DFT results

At the r2SCAN+rVV10 level, Sn3Si5C8 (P3m1) shows a volume of 13.1 Å³/atom.

According to PET-OMAD-S (machine-learned potential), Ti4Mn2Rh4Au2Al3Ga (Fmm2) (+3% uniaxial strain along [010]) has a volume of 14.1 Å³/atom.